First-principles data

Task: estimate the transition-state theory on r2SCAN+rVV10 result for the reaction C4H7O* + H2 → butanal + H* at a full inhibitor layer of butanal (bound by butanal → C4H7O* + ½ H2; 4.0 per nm²) on bare W(110) surface (1.48 nm² surface unit cell, gas-phase pressure of 10 Pa) (remark: this method missed its lab check on layers' densities and losses).
Answer: Arrhenius activation energy of desorption of the gaseous product (250 °C) 2.39 eV, log10 of the prefactor of desorption of the gaseous product in s⁻¹ (250 °C) 18.9 and log10 of the rate constant of desorption of the gaseous product in s⁻¹ (250 °C) -4.1

Q: What does transition-state theory on HSE06-D3(BJ)//r2SCAN+rVV10 give for the reaction Ru(PhEt)(Et-chd) → Ru(PhEt)* + Et-chd (Ru(PhEt)(Et-chd) = (1-ethyl-1,4-cyclohexadiene)(ethylbenzene)ruthenium) on hydroxylated monoclinic ZrO₂(1̄11) with 4.5 bridging OH nm⁻² (1.33 nm² surface unit cell, gas-phase pressure of 10 Pa) (remark: not checked against measurements; a structure isn't fully relaxed; with estimated vibrations)?
A: The Arrhenius activation energy of desorption of the gaseous product (250 °C) is 0.64 eV and the log10 of the rate constant of desorption of the gaseous product in s⁻¹ (250 °C) is 8.6.

Q: What does transition-state theory on HSE06-D3(BJ)//r2SCAN+rVV10 give for the reaction O-[C3H9Si]* + MoOF4 → O-MoOF3* + [C3H9Si]F at a full inhibitor layer of (dimethylamino)trimethylsilane (bound by SiMe3(NMe2) + H* → SiC3H9* + C2H7N; 2.8 per nm²) on a-SiO₂ with a surface OH coverage of 4.1 per nm² (1.45 nm² surface unit cell, gas-phase pressure of 10 Pa) (remark: not checked against measurements; one patch of a glass that a learned potential made; the separated products may be too high; the slab has a lower form; with estimated vibrations)?
A: The Arrhenius activation energy of desorption of the gaseous product (400 °C) is 0.81 eV and the log10 of the rate constant of desorption of the gaseous product in s⁻¹ (400 °C) is 12.9.

Task: estimate the transition-state theory on optB88-vdW//r2SCAN+rVV10 result for the reaction OH* + Hthd → thd* + H2O (Hthd = 2,2,6,6-tetramethyl-3,5-heptanedione (enol)) on amorphous HfO2 with 6.7 OH per nm² (2.39 nm² cell, gas at 10 Pa) (remark: not checked against measurements; one patch of a glass that a learned potential made; other bonds change too; with estimated vibrations).
Answer: Arrhenius activation energy of desorption of the gaseous product (250 °C) 0.80 eV and log10 of the rate constant of desorption of the gaseous product in s⁻¹ (250 °C) 8.0

Q: What does transition-state theory on rev-vdW-DF2//r2SCAN+rVV10 give for the reaction C4H12NOSi* + H* → C4H13NOSi at a full inhibitor layer of bis(dimethylamino)dimethylsilane (bound by SiMe2(NMe2)2 + H* → SiC4H12N* + C2H7N; 2.0 per nm²) on a-TiO₂ with a surface OH coverage of 4.1 per nm² (lateral cell area: 1.46 nm²) (remark: r2SCAN+rVV10 missed its lab check on layers' densities and losses; one patch of a glass that a learned potential made)?
A: The Arrhenius activation energy of desorption of the gaseous product (250 °C) is 1.07 eV and the log10 of the rate constant of desorption of the gaseous product in s⁻¹ (250 °C) is 9.9.

Task: estimate the transition-state theory on HSE06-D3(BJ)//r2SCAN+rVV10 result for the reaction [C6H6N]* + MoO2Cl2 → Cl* + [C6H6N]MoO2Cl at a full inhibitor layer of aniline (bound by aniline + OH* → C6H6N* + H2O; 4.3 per nm²) on a-InGaZnO₄ with a surface OH coverage of 6.9 per nm² (1.16 nm² surface unit cell, gas-phase pressure of 10 Pa) (remark: not checked against measurements; one patch of a glass that a learned potential made; the slab has a lower form; with estimated vibrations).
Answer: Arrhenius activation energy of desorption of the gaseous product (400 °C) 0.82 eV and log10 of the rate constant of desorption of the gaseous product in s⁻¹ (400 °C) 11.8

Task: estimate the transition-state theory on ωB97M-V//r2SCAN+rVV10 result for the reaction O-H* + Ru(EtCp)2 → O-Ru(EtCp)* + EtCpH (Ru(EtCp)2 = bis(ethylcyclopentadienyl)ruthenium) at a full inhibitor layer of aniline (bound by aniline + OH* → C6H6N* + H2O; 3.9 per nm²), less one molecule per cell, on amorphous Ta2O5 with 4.7 OH per nm² (1.27 nm² cell, gas at 10 Pa) (remark: not checked against measurements; one patch of a glass that a learned potential made; the slab has a lower form; with estimated vibrations).
Answer: Arrhenius activation energy of desorption of the gaseous product (250 °C) 1.76 eV and log10 of the rate constant of desorption of the gaseous product in s⁻¹ (250 °C) 2.6

Task: estimate the transition-state theory on r2SCAN+rVV10 result for the reaction N-H* + Hf(MeCp)2Me(OMe) → N-Hf(MeCp)2(OMe)* + CH4 (Hf(MeCp)2Me(OMe) = methoxo(methyl)bis(methylcyclopentadienyl)hafnium) on AlN(0001), with NH2 on three in four of the top Al atoms and NH3 on the rest (1.00 nm² cell, gas at 10 Pa) (remark: not checked against measurements; the polar slab has an unscreened field).
Answer: Arrhenius activation energy of desorption of the gaseous product (250 °C) 0.14 eV, log10 of the prefactor of desorption of the gaseous product in s⁻¹ (250 °C) 13.3 and log10 of the rate constant of desorption of the gaseous product in s⁻¹ (250 °C) 12.0

Q: What does transition-state theory on HSE06-D3(BJ)//r2SCAN+rVV10 give for the reaction O-H* + Ru(EtCp)2 → O-Ru(EtCp)* + EtCpH (Ru(EtCp)2 = bis(ethylcyclopentadienyl)ruthenium) at a full inhibitor layer of trimethoxy(propyl)silane (bound by Si(nPr)(OMe)3 + H* → SiC5H13O2* + CH4O; 2.0 per nm²), less one molecule per cell, on a-WO₃ with 4.1 OH/nm² (W native oxide model) (1.46 nm² surface unit cell, gas-phase pressure of 10 Pa) (remark: not checked against measurements; one patch of a glass that a learned potential made; with estimated vibrations)?
A: The Arrhenius activation energy of desorption of the gaseous product (250 °C) is 0.79 eV and the log10 of the rate constant of desorption of the gaseous product in s⁻¹ (250 °C) is 12.0.

Q: What does transition-state theory on rev-vdW-DF2//r2SCAN+rVV10 give for the reaction Ru(EtCp)2 → C14H17Ru* + H* (by C-H scission, and then H2O leaves to the gas; Ru(EtCp)2 = bis(ethylcyclopentadienyl)ruthenium) at a full inhibitor layer of acetylacetone (enol) (bound by Hacac + OH* → C5H7O2* + H2O; 2.8 per nm²), less one molecule per cell, on wurtzite-structure (B4) CoO(0001) with 5.7 bridging OH per nm², standing in for the native oxide of cobalt (1.40 nm² surface unit cell, gas-phase pressure of 10 Pa) (remark: not checked against measurements; this method nearly closes the oxide's gap; with estimated vibrations)?
A: The Arrhenius activation energy of desorption of the gaseous product (250 °C) is 0.60 eV and the log10 of the rate constant of desorption of the gaseous product in s⁻¹ (250 °C) is 11.3.

Task: estimate the transition-state theory on rev-vdW-DF2//r2SCAN+rVV10 result for the reaction O-H* + CoCp2 → O-Co(C5H5)* + CpH (CoCp2 = bis(cyclopentadienyl)cobalt) on a-Al₂O₃ with a surface OH coverage of 7.2 per nm² (1.11 nm² surface unit cell, gas-phase pressure of 10 Pa) (remark: not checked against measurements; its electronic state is in doubt; one patch of a glass that a learned potential made; the slab has a lower form).
Answer: Arrhenius activation energy of desorption of the gaseous product (250 °C) 1.20 eV and log10 of the rate constant of desorption of the gaseous product in s⁻¹ (250 °C) 7.4

Task: estimate the transition-state theory on r2SCAN+rVV10 result for the reaction C5H9O2* + H* → tBuCOOH at a full inhibitor layer of pivalic acid (bound by tBuCOOH + NH2* → C5H9O2* + NH3; 3.4 per nm²) on amorphous Si3N4 with 4.3 NH2 and 4.3 NH per nm² (1.16 nm² cell) (remark: this method missed its lab check on layers' densities and losses; its edge-sharing tetrahedra may be unusually reactive; one patch of a glass that a learned potential made; the slab has a lower form).
Answer: Arrhenius activation energy of desorption of the gaseous product (250 °C) 2.16 eV, log10 of the prefactor of desorption of the gaseous product in s⁻¹ (250 °C) 19.5 and log10 of the rate constant of desorption of the gaseous product in s⁻¹ (250 °C) -1.3

Task: estimate the transition-state theory on rev-vdW-DF2//r2SCAN+rVV10 result for the reaction [C2H5O]* + Hf(MeCp)2Me(OMe) → Me* + [C2H5O]Hf(MeCp)2(OMe) (Hf(MeCp)2Me(OMe) = methoxo(methyl)bis(methylcyclopentadienyl)hafnium) at a full inhibitor layer of ethanol (bound by EtOH → C2H5O* + ½ H2; 4.7 per nm²) on bare Cu(111) surface (1.48 nm² surface unit cell, gas-phase pressure of 10 Pa) (remark: not checked against measurements; the separated products may be too high; with estimated vibrations).
Answer: Arrhenius activation energy of desorption of the gaseous product (250 °C) 0.65 eV and log10 of the rate constant of desorption of the gaseous product in s⁻¹ (250 °C) 12.6

Task: estimate the transition-state theory on optB88-vdW//r2SCAN+rVV10 result for the reaction [C5H13O2Si]* + Mo(CO)6 → [C5H13O2Si]Mo(CO)5* + CO at a full inhibitor layer of trimethoxy(propyl)silane (bound by Si(nPr)(OMe)3 → SiC5H13O2* + CH2O* + ½ H2; 2.0 per nm²) on bare Mo(110) surface (1.54 nm² surface unit cell, gas-phase pressure of 10 Pa) (remark: not checked against measurements; with estimated vibrations).
Answer: Arrhenius activation energy of desorption of the gaseous product (250 °C) 1.88 eV and log10 of the rate constant of desorption of the gaseous product in s⁻¹ (250 °C) -0.5